First-principles data

Q: What does r2SCAN give for Ag6Mo10O33 in P-1?
A: The mean electron effective mass is 6.20 m_e.

Q: What does r2SCAN give for HfTi3N2 in P-3m1?
A: The shear modulus is 86.7 GPa, the Young's modulus is 224 GPa, the Poisson ratio is 0.29, the density is 7.35 g/cm³, the hydrostatic bulk modulus is 179 GPa and the universal anisotropy index is 3.6.

Q: What does r2SCAN+rVV10 give for orthorhombic Cs2LiTlBi2 in No. 72?
A: The states at Fermi level with spin-orbit coupling is 0.26 per eV per atom.

Task: estimate the r2SCAN result for Ba4Pd3Cu in Pmm2.
Answer: resistivity times mean free path along worst axis 33.3 ×10⁻¹⁶ Ω m²

Q: What does r2SCAN+rVV10 give for monoclinic C8H4Br6 in No. 14?
A: The distance to the next valence band is 0.00 eV.

Task: estimate the r2SCAN+rVV10 result for Ca3La5Se8 in R-3m.
Answer: volume 27.2 Å³/atom

Task: estimate the r2SCAN+rVV10 shifted to the HSE06 gap result for orthorhombic BaYAgSe3 in No. 63.
Answer: computed onset above band gap 0.43 eV, onset of direct absorption at 10 per μm 3.60 eV, direct absorption at 589 nm 0.00 per μm and efficiency of an ideal solar cell 0.5 μm thick by direct absorption 9.0 %

Q: What does r2SCAN give for orthorhombic Pt2CuZn8 in No. 71?
A: The reflectance (450 nm) is 56 %, the reflectance (550 nm) is 65 %, the reflectance (633 nm) is 69 % and the reflectance (650 nm) is 70 %.

Q: What does HSE06 give for triclinic C6H9ClCuN2O4 in No. 2?
A: The computed least direct gap is 3.74 eV.

Q: What does r2SCAN give for TaRhAu2 in Pmma?
A: The states at the Fermi level per eV per atom of its element (Ta 5d) is 0.45, the states at the Fermi level per eV per atom of its element (Rh 4d) is 0.23 and the states at the Fermi level per eV per atom of its element (Au 5d) is 0.059.

Task: estimate the r2SCAN+rVV10 result for tetragonal Ba2Pd4InBi3 in No. 115.
Answer: interband ε2 (3 eV) 8.1 and interband ε2 (5 eV) 6.5

Task: estimate the r2SCAN result for tetragonal Pd5Au4Bi in No. 123.
Answer: volume 17.1 Å³/atom

Task: estimate the r2SCAN+rVV10 result for C7H6ClNS in P-1.
Answer: bulk modulus 13 GPa

Q: What does r2SCAN give for monoclinic Nb8V2W in No. 12?
A: The nearest neighbours (Nb–Nb) is 2.76 Å, the nearest neighbours (V–V) is 2.76 Å and the nearest neighbours (Nb–W) is 2.78 Å.

Task: estimate the r2SCAN result for tetragonal BaRuGaP in No. 129 (remark: elastically unstable).
Answer: density 5.84 g/cm³

Task: estimate the r2SCAN result for Nb5IrPt4 in P4/mmm.
Answer: shear modulus 122 GPa, Young's modulus 314 GPa, Poisson ratio 0.29, density 14.8 g/cm³, hydrostatic bulk modulus 252 GPa and universal anisotropy index 1.1